MgPtGa (F-43m, No. 216) (wavelength: 633, thickness: 10) was studied in DFT (PBEsol), where its spectrally averaged (700–1350 nm) volume-normalised absorption of a small nanosphere in water equals 2.7 μm² per μm³ and its imaginary part of the interband dielectric function averaged over 800–2500 nm equals 27.3.